Computed values

tetragonal Li7O2Cl3 [No. 139], at a pressure of 1.5 GPa by DD-RSH-CAM → computed minimum vertical band gap 9.017 eV